Computed values

[HSE06] ordered Sc0.75Al0.25N (C2/m): calculated E_gap = 1.36 eV
[vdW-DF2] TaBiSr2O6 (Pmm2), at 8 GPa (remark: doubtful: it relaxed to a cell whose proportions differ from the given one's by over 8%): directional harmonic mean hole mass ⟨1/mh*⟩⁻¹ = 1.097 m₀